First-principles data

r2SCAN+D3(BJ) run on triclinic C22H12Se4 (P-1) finished: formation energy from the elements = 0.07 eV per atom
rVV10 run on triclinic C14H14N4O4 (P-1) (remark: doubtful) finished: conduction-band effective mass = 3.75 m_e